When a free-standing 0.67 nm thick (100) film of tantalum(IV) carbide (Fm$\bar{3}$m, No. 225) (3 atomic layers, 300 K, current along [001]) is calculated with PBEsol + non-self-consistent spin-orbit coupling on rescaled r2SCAN geometries (remark: not checked against measurements), the conductance per unit width in the ballistic limit is 7.59 G₀/nm, the G$_{ballistic}$/A is 0.882 ×10¹⁵ S/m², the specific ballistic conductance (G/A) divided by its bulk value is 0.931 and the conductivity normalised by its bulk value at the same constant τ is 0.712.
When a free-standing 2.4 nm thick (111) film of Al$_2$Sc (Fd$\bar{3}$m, No. 227) (21 atomic layers, both faces Al-terminated and cut 1.64 Å above the next Sc layer, 300 K, current along [1-21]) is calculated with PBEsol on rescaled r2SCAN geometries (remark: not checked against measurements), the conductance per unit width in the ballistic limit is 13.5 G₀/nm, the G$_{ballistic}$/A is 0.437 ×10¹⁵ S/m², the specific ballistic conductance (G/A) divided by its bulk value is 0.799 and the conductivity normalised by its bulk value at the same constant τ is 0.637.
When a free-standing 3.06 nm thick (11-20) film of tungsten monocarbide (P$\bar{6}$m2, No. 187) (21 atomic layers, 300 K, current along [1-100]) is calculated with RPBE on rescaled r2SCAN geometries (remark: not checked against measurements; functionals differ widely on its moments), the ballistic electrical conductance per unit width with a rigid -0.2 eV shift of the Fermi level is 13.2 G₀/nm, the ballistic electrical conductance per unit width with a rigid -0.1 eV shift of the Fermi level is 11.7 G₀/nm, the ballistic electrical conductance per unit width with a rigid +0.1 eV shift of the Fermi level is 10.2 G₀/nm and the ballistic electrical conductance per unit width with a rigid +0.2 eV shift of the Fermi level is 10.3 G₀/nm.
When a free-standing 3.02 nm thick (0001) film of molybdenum monophosphide (P$\bar{6}$m2, No. 187) (19 atomic layers, both faces Mo-terminated, with 5.5 N atoms/nm² adsorbed in an ordered layer on the top face, 300 K, current along [11-20]) is calculated with RPBE on rescaled r2SCAN geometries (remark: not checked against measurements), the conductance per unit width in the ballistic limit is 20.3 G₀/nm, the G$_{ballistic}$/A is 0.518 ×10¹⁵ S/m², the specific ballistic conductance (G/A) divided by its bulk value is 0.857, the conductivity normalised by its bulk value at the same constant τ is 0.570 and the G$_{bal}$/G$_{bal}$,clean along the same crystal direction is 0.871.